| Formula | Space group | Theory | Average nearest-neighbor distance at the 6-coordinate P site [angstrom] |
|---|---|---|---|
| TaNb2P3 | #12 | r2SCAN meta-GGA | 2.537 |